Computed values

We ran r²SCAN on Mg_Si in HfSiO4 (hafnium silicate) (I4_1/amd, No. 141) (remark: this charge state isn't settled) and found that its distance from the Mg atom to its nearest neighbour, O (charge -1) is 1.82 Å, its displacement of the Mg atom from the lattice site (charge -1) is 0.15 Å, its distance from the Mg atom to its nearest neighbour, O (charge -2) is 1.84 Å and its displacement of the Mg atom from the lattice site (charge -2) is 0.00 Å.